DFT results

- Ag3F2 (C2/m): r2SCAN net moment 0.00 μB/atom
- monoclinic Li4NiN2 (Cm): r2SCAN calculated least direct gap 1.46 eV